{"compound": "Nb(110) + 1.1 H/nm² (adsorbed on the bare surface)", "system": "reaction H(g) → H(surface), 0.92 nm² cell", "method": "rev-vdW-DF2//r2SCAN+rVV10", "remark": "r2SCAN+rVV10 missed its lab check", "avg. reaction energy, zero to current coverage [eV]": -3.36}
{"compound": "CoSi2(111) (Si/Co/Si trilayer termination) + 8.2 O/nm² (adsorbed on the bare surface)", "system": "reaction H2O(g) → O(surface) + H2(g), 1.10 nm² cell", "method": "RPBE//r2SCAN+rVV10", "remark": "not checked against measurements; a rebuilt layer, which a real surface needn't reach", "avg. reaction energy, zero to current coverage [eV]": -0.86}
{"compound": "AlN(0001), with three F for every four top Al atoms, after adsorbing 2.0 HF per nm²", "system": "reaction HF(g) → HF(surface, split or whole), 1.00 nm² cell", "method": "RPA@PBEsol//r2SCAN+rVV10", "remark": "not checked against measurements; a rebuilt layer, which a real surface needn't reach; the polar slab has an unscreened field", "avg. reaction energy, zero to current coverage [eV]": -1.94}
{"compound": "restructured bare (0001) surface of β-Si3N4 following adsorption of 5.3 chlorine atoms per square nanometer", "system": "reaction 1/2 Cl2(g) → Cl(surface), 1.50 nm² cell", "method": "RPBE//r2SCAN+rVV10", "remark": "not checked against measurements; a rebuilt layer, which a real surface needn't reach; its edge-sharing tetrahedra may be unusually reactive", "avg. reaction energy, zero to current coverage [eV]": -1.81, "mean ΔE_rxn from 4.0 nm⁻² up to this coverage [eV]": -1.46}
{"compound": "α-quartz SiO2(10-10) with 7.6 vicinal silanols per nm², after replacing 5.3 OH per nm² by F", "system": "reaction OH(surface) + HF(g) → F(surface) + H2O(g), 1.31 nm² cell", "method": "RPBE//r2SCAN+rVV10", "remark": "not checked against measurements", "avg. reaction energy, zero to current coverage [eV]": -0.27, "mean ΔE_rxn from 2.3 nm⁻² up to this coverage [eV]": -0.28}
{"compound": "initially bare Rh(111), after adsorbing 1.3 Cl per nm²", "system": "reaction 1/2 Cl2(g) → Cl(surface), 0.75 nm² cell", "method": "RPBE//r2SCAN+rVV10", "remark": "r2SCAN+rVV10 missed its lab check; its electronic state is in doubt; r2SCAN+rVV10's magnetism here may be an artefact", "avg. reaction energy, zero to current coverage [eV]": -1.64}
{"compound": "initially bare tetragonal SrTiO3(001), SrO-ended, after adsorbing 9.9 HF per nm²", "system": "reaction HF(g) → HF(surface, split or whole), 1.21 nm² cell", "method": "HSE06//r2SCAN+rVV10", "remark": "not checked against measurements; a rebuilt layer, which a real surface needn't reach", "avg. reaction energy, zero to current coverage [eV]": -1.59, "mean ΔE_rxn from 7.4 nm⁻² up to this coverage [eV]": -1.20}
{"compound": "HfN (100) surface, bare before adsorption, with 4.9 × 10¹⁴ F atoms/cm² adsorbed", "system": "reaction F(g) → F(surface), 0.81 nm² cell", "method": "r2SCAN+rVV10", "remark": "not checked against measurements; r2SCAN+rVV10's magnetism here may be an artefact", "avg. reaction energy, zero to current coverage [eV]": -6.36}
{"compound": "GaN (10-10) surface, bare before adsorption, with 8.1 × 10¹⁴ H atoms/cm² adsorbed", "system": "reaction 1/2 H2(g) → H(surface), 0.99 nm² cell", "method": "rev-vdW-DF2//r2SCAN+rVV10", "remark": "not checked against measurements", "avg. reaction energy, zero to current coverage [eV]": -0.89, "mean ΔE_rxn from 6.1 nm⁻² up to this coverage [eV]": -0.92}
{"compound": "initially bare In0.5Ga0.5As(110), after adsorbing 11.0 Cl per nm²", "system": "reaction HCl(g) → Cl(surface) + 1/2 H2(g), 1.46 nm² cell", "method": "r2SCAN+rVV10", "remark": "this method missed its lab check on metals; a rebuilt layer, which a real surface needn't reach; the alloy is an ordered stand-in", "avg. reaction energy, zero to current coverage [eV]": -0.76}
{"compound": "initially bare rutile TiO2(110), after replacing 0.9 O per nm² by S", "system": "reaction O(surface) + H2S(g) → S(surface) + H2O(g), 1.15 nm² cell", "method": "HSE06//r2SCAN+rVV10", "remark": "not checked against measurements; sensitive to the slab's thickness", "avg. reaction energy, zero to current coverage [eV]": 0.70}
{"compound": "initially bare 4H-SiC(11-20), after adsorbing 1.9 F per nm²", "system": "reaction HF(g) → F(surface) + 1/2 H2(g), 1.07 nm² cell", "method": "RPBE//r2SCAN+rVV10", "remark": "r2SCAN+rVV10 missed its lab check on metals", "avg. reaction energy, zero to current coverage [eV]": -1.43}
{"compound": "Au(100) + 5.9 I/nm² (adsorbed on the bare surface)", "system": "reaction HI(g) → I(surface) + 1/2 H2(g), 1.34 nm² cell", "method": "RPBE//r2SCAN+rVV10", "remark": "r2SCAN+rVV10 missed its lab check", "avg. reaction energy, zero to current coverage [eV]": -0.52}
{"compound": "initially bare Ag(100), after adsorbing 6.0 F per nm²", "system": "reaction 1/2 F2(g) → F(surface), 1.33 nm² cell", "method": "r2SCAN+rVV10", "remark": "this method missed its lab check", "avg. reaction energy, zero to current coverage [eV]": -2.99, "mean ΔE_rxn from 3.0 nm⁻² up to this coverage [eV]": -2.93}
{"compound": "silicon (111) surface, initially bare with a (2×2) adatom and rest-atom structure, with 1.3 × 10¹⁴ F atoms/cm² adsorbed", "system": "reaction F(g) → F(surface), 1.53 nm² cell", "method": "HSE06//r2SCAN+rVV10", "remark": "r2SCAN+rVV10 missed its lab check on metals", "avg. reaction energy, zero to current coverage [eV]": -5.54}
{"compound": "reconstructed clean C54-TiSi2(001) after adsorption of 15.3 Br per nm²", "system": "reaction Br(g) → Br(surface), 1.57 nm² cell", "method": "RPBE//r2SCAN+rVV10", "remark": "not checked against measurements; a lower structure may exist; a rebuilt layer, which a real surface needn't reach; r2SCAN+rVV10's magnetism here may be an artefact", "avg. reaction energy, zero to current coverage [eV]": -2.22}
{"compound": "H-passivated Ge(111) (one H per top Ge atom) in which 0.8 H/nm² have been swapped for Br", "system": "reaction H(surface) + HBr(g) → Br(surface) + H2(g), 1.25 nm² cell", "method": "rev-vdW-DF2//r2SCAN+rVV10", "remark": "r2SCAN+rVV10 missed its lab check on metals", "avg. reaction energy, zero to current coverage [eV]": -0.96}
{"compound": "rearranged fluorinated (10-10)-oriented wurtzite ZnO surface with F, after adsorption of 6.0 × 10¹⁴ HF molecules/cm²", "system": "reaction HF(g) → HF(surface, split or whole), 1.34 nm² cell", "method": "rev-vdW-DF2//r2SCAN+rVV10", "remark": "not checked against measurements; a rebuilt layer, which a real surface needn't reach", "avg. reaction energy, zero to current coverage [eV]": -0.95, "mean ΔE_rxn from 4.5 nm⁻² up to this coverage [eV]": -1.32}
{"compound": "W(110) + 1.2 S/nm² (adsorbed on the bare surface)", "system": "reaction S(g) → S(surface), 0.85 nm² cell", "method": "rev-vdW-DF2//r2SCAN+rVV10", "remark": "r2SCAN+rVV10 missed its lab check", "avg. reaction energy, zero to current coverage [eV]": -6.25}
{"compound": "hydroxylated (111) surface of bixbyite Y2O3 with 3.1 bridging OH groups per nm², following adsorption of 0.5 HCl per nm²", "system": "reaction HCl(g) → HCl(surface, split or whole), 1.94 nm² cell", "method": "r2SCAN+rVV10", "remark": "not checked against measurements", "avg. reaction energy, zero to current coverage [eV]": -2.96}
{"compound": "Al(100) + 12.6 N/nm² (adsorbed on the bare surface)", "system": "reaction N(g) → N(surface), 1.27 nm² cell", "method": "RPBE//r2SCAN+rVV10", "remark": "r2SCAN+rVV10 missed its lab check; a rebuilt layer, which a real surface needn't reach", "avg. reaction energy, zero to current coverage [eV]": -6.68}
{"compound": "Cu(100) + 3.9 S/nm² (adsorbed on the bare surface)", "system": "reaction 1/2 S2(g) → S(surface), 1.01 nm² cell", "method": "r2SCAN+rVV10", "remark": "this method missed its lab check", "avg. reaction energy, zero to current coverage [eV]": -2.90, "mean ΔE_rxn from 1.0 nm⁻² up to this coverage [eV]": -2.91}
{"compound": "initially bare Ru(10-10), after adsorbing 17.4 F per nm²", "system": "reaction F(g) → F(surface), 0.92 nm² cell", "method": "r2SCAN+rVV10", "remark": "this method missed its lab check; a rebuilt layer, which a real surface needn't reach; its electronic state is in doubt; r2SCAN+rVV10's magnetism here may be an artefact", "avg. reaction energy, zero to current coverage [eV]": -3.87}
{"compound": "chlorine-modified α-Al2O3(1-102) (6.6 O/nm² of the bare surface replaced, each by 2 Cl)", "system": "reaction O(surface) + 2 HCl(g) → 2 Cl(surface) + H2O(g), 1.22 nm² cell", "method": "RPBE//r2SCAN+rVV10", "remark": "not checked against measurements; a rebuilt layer, which a real surface needn't reach", "avg. reaction energy, zero to current coverage [eV]": -0.23, "mean ΔE_rxn from 4.1 nm⁻² up to this coverage [eV]": 0.70}